DFT results

Compound	Symmetry	Case	Method	Result	experimental value
Ba3RaF8	Pm-3m	-	HSE06 hybrid DFT	computed band-gap energy 8.31 eV	-
TiPd2Sn	-	slab cut parallel to the (100) plane, about 8 Å thick ({110} on the underlying tetragonal axes), with Rh for the outermost Pd	HISS	computed band-gap energy 0.00 eV	-
MgRh2NiN	P4/mmm	-	r2SCAN meta-GGA	electronic density of states near the Fermi level (within about 0.4 eV) 0.683 states/eV per atom	-
(10-10) Sc2Co3Ga surface	P63/mmc	4.3 Å film	HSE06 hybrid DFT	electronic density of states near the Fermi level (within about 0.2 eV) 0.394 states/eV per atom; spin polarisation of the electronic states near the Fermi level -18.40 %; maximum local spin moment 1.983 μB	-
(010) orthorhombic copper germanium selenide surface	-	5.8 Å film	MACE-MPA-0 (machine-learned potential)	specific surface energy 0.27 J m⁻²	-
Ba3Y4O9	R3	La on the Ba site (LaBa) (site 3 of 3), 11.1% La	HSE06 hybrid DFT	unit-cell parameter a 6.062 Å; unit-cell edge length c 25.48 Å; doped-site bond distance d_avg, averaged over the 3 nearest neighbours 2.445 Å; relative change in mean atomic volume -0.328 %	-
Ag2SnS2Te	Cmc21	-	PET-OMAD-S+D3(BJ) (machine-learned potential)	E_form -0.16 eV atom⁻¹	-
ordered In0.5Ga0.5As	I-42m	-	HSE06 hybrid DFT	computed largest spacing between adjacent energy levels near the Fermi level 0.748 eV; computed energy separation between the highest filled and lowest empty states 0.748 eV	In0.5Ga0.5As (alloy, F-43m): band gap = 0.72 eV (polycrystal, 300 K, direct, n = 5e16 to 2.5e18 cm-3, photoconductivity)